Simulation summary

When MgNbFeIr (F-43m, cubic) is calculated with DFT-r2SCAN, the formation energy per atom is -0.25 eV atom⁻¹.
We ran DFT-r2SCAN on NbFeCo2 (P4/mmm) and found that its formation energy per atom is -0.03 eV atom⁻¹.
We ran r2SCAN+rVV10 on C₁₀H₈O₂ (P-1, triclinic) and found that its formation energy per atom is -0.04 eV atom⁻¹.
When Ca₄In₂Ga (R-3m, rhombohedral) is calculated with DFT-r2SCAN, the formation energy per atom is -0.43 eV atom⁻¹.
We ran DFT-r2SCAN on SrEuCu2S2F2 (P4mm) and found that its formation energy per atom is -2.28 eV atom⁻¹.
We ran r2SCAN+rVV10 on Ba₆P₂I₃Cl (C2/m, monoclinic) and found that its formation energy per atom is -1.79 eV atom⁻¹.
When Hf₂Ir₅Ge (Pbam, orthorhombic) is calculated with DFT-r2SCAN, the formation energy per atom is -0.85 eV atom⁻¹.
We ran DFT-r2SCAN on NaLaW2O8 (I-4) and found that its formation energy per atom is -2.75 eV atom⁻¹.
We ran r2SCAN+rVV10 on C₅H₁₁NO₅ (Cc, monoclinic) and found that its formation energy per atom is -0.66 eV atom⁻¹.
We ran DFT-r2SCAN on MnFe6Ge6 (Immm) and found that its formation energy per atom is -0.04 eV atom⁻¹.
When BaCaZnO3 (Cmcm) is calculated with DFT-r2SCAN, the formation energy per atom is -2.50 eV atom⁻¹.
When CsHIF (Cm, monoclinic) is calculated with r2SCAN+rVV10, the formation energy per atom is -1.74 eV atom⁻¹.
We ran DFT-r2SCAN on HfZr2 (Cmcm) and found that its formation energy per atom is 0.01 eV atom⁻¹.
We ran r2SCAN+rVV10 on K₈HI₄Br₃ (R-3m, rhombohedral) and found that its formation energy per atom is -1.60 eV atom⁻¹.
When CaYMg2 (P4/mmm) is calculated with DFT-r2SCAN, the formation energy per atom is -0.09 eV atom⁻¹.
When GdRuO4 (C2/c) is calculated with DFT-r2SCAN, the formation energy per atom is -2.20 eV atom⁻¹.
When K₂AgIn₃Se₆ (C2/c, monoclinic) is calculated with r2SCAN+rVV10, the formation energy per atom is -0.91 eV atom⁻¹.
We ran DFT-r2SCAN on La2MgGa3 (Fmmm) and found that its formation energy per atom is -0.59 eV atom⁻¹.
We ran DFT-r2SCAN on Ni₂Ga (P6₃/mmc, hexagonal) and found that its formation energy per atom is -0.30 eV atom⁻¹.
When Pt₂GaSb (P-6m2, hexagonal) is calculated with DFT-r2SCAN, the formation energy per atom is -0.55 eV atom⁻¹.
We ran r2SCAN+rVV10 on Rb₂SrUTe₄ (P2/m, monoclinic) and found that its formation energy per atom is -1.42 eV atom⁻¹.
When K₂LiVF₆ (Fm-3m, cubic) is calculated with r2SCAN+U, the formation energy per atom is -3.23 eV atom⁻¹.
We ran r2SCAN+rVV10 on C₇H₆AgF₃N₂O₂ (P-1, triclinic) and found that its formation energy per atom is -0.57 eV atom⁻¹.
We ran r2SCAN+rVV10 on RbBa₂PuBr₈ (Pmmm, orthorhombic) and found that its formation energy per atom is -2.21 eV atom⁻¹.